DFT results

PbSn₃O₈ (Cmmm, No. 65) / MACE-MPA-0 (machine-learned potential) / bulk modulus B: 159 GPa
Ca3GeSe4 (Pm-3m) / PET-MAD-S 1.6 (machine-learned potential) / bulk modulus B: 52 GPa
Hf₃NbN₄ (Pm3̄m, No. 221), cell parameters taken from Ti₃NbN₄ / SevenNet-l3i5 (machine-learned potential) / bulk modulus B: 486 GPa
Cs₂PtH₆ (Fm3̄m, No. 225) / r²SCAN / bulk modulus B: 14 GPa
Li2PbNP (P4/mmm) / PET-OMAD-S (machine-learned potential) / bulk modulus B: 64 GPa
Sc2Se2Te (R-3m) / LDA / bulk modulus B: 42 GPa
ordered Cd₀.₅Zn₀.₅S₀.₅Se₀.₅ (Pmm2, No. 25) / PBE / bulk modulus B: 55 GPa
PbSrSn₂O₆ (Fm3̄m, No. 225) / MACE-MPA-0 (machine-learned potential) / bulk modulus B: 133 GPa
rhombohedral perovskite CsGeI₃ / PBEsol / bulk modulus B: 16 GPa
Ag2InGaO4 (P2/m) / MACE-MPA-0 (machine-learned potential) / bulk modulus B: 113 GPa
CaSeS (Cc) / LDA / bulk modulus B: 54 GPa
Si5Ge7 (C2) / PET-OMat-S (machine-learned potential) / bulk modulus B: 62 GPa
Cd₂ZnTe₃ (P3m1, No. 156) / PET-OMAD-S (machine-learned potential) / bulk modulus B: 43 GPa
RbSnF₃ (Pm3̄m, No. 221) / PBE / bulk modulus B: 41 GPa
PbSi₅C₅Sn (P3, No. 143) / PET-OMat-S (machine-learned potential) / bulk modulus B: 141 GPa
B1 ScAs / r²SCAN / bulk modulus B: 92 GPa
face-centered cubic Y / PBEsol / bulk modulus B: 42 GPa; vs experiment: Y (P63/mmc): bulk modulus = 41 GPa (293 K, adiabatic)
Ba2YPaO6 (Fm-3m) / MACE-MPA-0 (machine-learned potential) / bulk modulus B: 118 GPa
AuBe (R3̄m, No. 166) / PBE (remark: doubtful) / bulk modulus B: 247 GPa
ordered CuIn₀.₂₅Ga₀.₇₅O₂ (P3̄m1, No. 164) / SevenNet-l3i5 (machine-learned potential) / bulk modulus B: 147 GPa
RuCoNiSi₆ (I4mm, No. 107) / SevenNet-l3i5 (machine-learned potential) / bulk modulus B: 172 GPa
Ti2HfCN2 (P3m1) / PET-OMAD-S (machine-learned potential) / bulk modulus B: 250 GPa
alpha-Sn / PET-OMat-S (machine-learned potential) / bulk modulus B: 34 GPa; vs experiment: bulk modulus = 42.6 GPa (α (diamond cubic))
CoFePtNi (Pmmm, No. 47) / SevenNet-l3i5 (machine-learned potential) / bulk modulus B: 203 GPa